DFT results

HSE predicts that Na at the Al position in wurtzite AlN (charge +1, spin 3/2, about C3v symmetry, nucleus: N with 3 Al at 1.86 Å and 1 Na at 2.22 Å, 3.49 Å from the atom with the most spin) has a smallest-magnitude principal value of the ¹⁴N hyperfine tensor of -0.32 MHz, a principal component of A(¹⁴N) with the second-largest magnitude of -0.32 MHz, a largest-magnitude principal value of the ¹⁴N hyperfine tensor of 13.8 MHz and a core-polarization correction to the ¹⁴N Fermi-contact hyperfine coupling of -4.91 MHz.